Simulation summary

a-Al2O3 (7.2 OH/nm²), bis(ethylbenzene)molybdenum adsorbed on a full inhibitor layer of ethanol (bound by EtOH + OH* → C2H5O* + H2O; 5.4 per nm²), less one molecule per cell,, surface cell area 1.11 nm², p = 10 Pa | transition-state theory on rev-vdW-DF2//r2SCAN+rVV10 (remark: not checked against measurements; crowded by its periodic images; one patch of a glass that a learned potential made; the slab has a lower form; with estimated vibrations) | log10 θ_eq of the intact molecule at 250 °C, neglecting reactions: -7.3
bare W(110), Mo(CO)6 adsorbed on a full inhibitor layer of trimethylamine (bound by NMe3 → C3H8N* + ½ H2; 3.4 per nm²), 1.48 nm² cell, gas at 10 Pa | transition-state theory on optB88-vdW//r2SCAN+rVV10 (remark: not checked against measurements; with estimated vibrations) | log10 θ_eq of the intact molecule at 250 °C, neglecting reactions: -7.8
methyl-terminated amorphous SiO2 with residual OH (2.8 Si-CH3 and 1.4 OH per nm²), a model of SiOCH, tris(dimethylamino)(methyl)silane adsorbed, surface cell area 1.45 nm², p = 10 Pa | transition-state theory on optB88-vdW//r2SCAN+rVV10 (remark: not checked against measurements; one patch of a glass that a learned potential made; the slab may have a lower form) | log10 θ_eq of the intact molecule at 250 °C, neglecting reactions: -4.8
a-HfO2 (6.7 OH/nm²), (cyclopentadienyl)tris(dimethylamido)hafnium adsorbed on a full inhibitor layer of trimethoxy(propyl)silane (bound by Si(nPr)(OMe)3 + H* → SiC5H13O2* + CH4O; 2.5 per nm²), surface cell area 1.19 nm², p = 10 Pa | transition-state theory on ωB97M-V//r2SCAN+rVV10 (remark: not checked against measurements; one patch of a glass that a learned potential made; with estimated vibrations) | log10 θ_eq of the intact molecule at 250 °C, neglecting reactions: -8.2
bare Ru(0001), bis(cyclopentadienyl)ruthenium adsorbed on a full inhibitor layer of butanethiol (bound by BuSH → C4H9S* + ½ H2; 5.7 per nm²), 1.57 nm² cell, gas at 10 Pa | transition-state theory on r2SCAN+rVV10 (remark: not checked against measurements; with estimated vibrations) | log10 θ_eq of the intact molecule at 250 °C, neglecting reactions: -8.2
clean (100)-oriented TiN surface, tricarbonyl(cycloheptatriene)molybdenum adsorbed on a full inhibitor layer of acetic acid (bound by AcOH → C2H3O2* + ½ H2; 5.6 per nm²), surface cell area 1.78 nm², p = 10 Pa | transition-state theory on r2SCAN+rVV10 (remark: not checked against measurements; with estimated vibrations) | log10 θ_eq of the intact molecule at 250 °C, neglecting reactions: -8.7
clean Cu(111), tetrakis(ethylmethylamido)hafnium adsorbed on a full inhibitor layer of 3-hexyne (bound by hexyne → C6H9* + ½ H2; 2.7 per nm²), less one molecule per cell,, surface cell area 1.48 nm², p = 10 Pa | transition-state theory on optB88-vdW//r2SCAN+rVV10 (remark: not checked against measurements; with estimated vibrations) | log10 θ_eq of the intact molecule at 250 °C, neglecting reactions: -4.8
amorphous Si3N4 with 4.3 NH2 and 4.3 NH per nm², carrying the product of RuO4 → RuO4* (with new covalent bonds), H2 adsorbed, surface cell area 1.16 nm², p = 10 Pa | transition-state theory on HSE06-D3(BJ)//r2SCAN+rVV10 (remark: not checked against measurements; one patch of a glass that a learned potential made; the precursor's own reaction is doubtful; the slab has a lower form) | log10 θ_eq of the intact molecule at 250 °C, neglecting reactions: -7.6